DFT results

low-density a-InGaZnO<sub>4</sub> (ρ = 5.53 g/cm³), O atom (bonded to 1 In, 1 Ga and 2 Zn at 1.84 to 2.23 Å), defect-free, melt-quenched sample 4 by r2SCAN with semicore states (remark: such values missed their lab check; a learned potential made the glass) → oxygen-17 quadrupolar coupling C_Q -3.13 MHz
amorphous In-Ga oxide (In:Ga = 1:2), O atom (bonded to 2 In and 2 Ga; 3.57 Å from the defect) at interstitial H (charge -1; as a hydroxyl; nearest metals In at 2.6 Å, In at 2.8 Å, Ga at 2.9 Å, Ga at 3.0 Å and Ga at 3.4 Å) by HSE06 on r2SCAN geometries (remark: such values missed their lab check; a learned potential made the glass; metals trap two of the electrons, and in HSE06 such forms are almost never as stable as charge +1) → oxygen-17 quadrupolar coupling C_Q 1.66 MHz
amorphous oxide with a metal composition of In:Ga:Zn = 4:2:3, O atom (bonded to 3 In; 3.98 Å from the defect) at an O vacancy (charge +2; the missing O was bonded to 1 In, 1 Ga and 2 Zn; nearest metals Zn at 2.3 Å, Zn at 2.3 Å, Ga at 2.9 Å, Ga at 3.2 Å and In at 3.7 Å) by HSE06 on r2SCAN geometries (remark: such values missed their lab check; a learned potential made the glass; includes a lasting rearrangement of the glass) → oxygen-17 quadrupolar coupling C_Q 6.19 MHz
amorphous oxide with a metal composition of In:Ga:Zn = 10:1:1, O atom (bonded to 2 In and 1 Ga; 2.83 Å from the defect) at an O vacancy holding two H (charge 0; as two H on metals; the missing O was bonded to 3 In; nearest metals In at 1.7 Å, In at 2.3 Å, In at 2.3 Å, In at 3.1 Å and In at 3.6 Å) by LAK on r2SCAN geometries (remark: such values missed their lab check; a learned potential made the glass) → oxygen-17 quadrupolar coupling C_Q 6.00 MHz
amorphous In-Ga-Zn oxide (In:Ga:Zn = 1:1:2), O atom (bonded to 3 In and 1 Zn at 1.97 to 2.30 Å), defect-free, quenched sample 2 by HSE06 on r2SCAN geometries (remark: such values missed their lab check; a learned potential made the glass) → oxygen-17 quadrupolar coupling C_Q 3.00 MHz